Within r²SCAN+U, CuFe2O12Y4 (P-1) is found to have a V/N of 11.5 A^3/atom.

Within HSE06 hybrid DFT, AlO4Ru (I4_1md) is found to have a theoretical direct gap Eg^dir of 1.46 eV.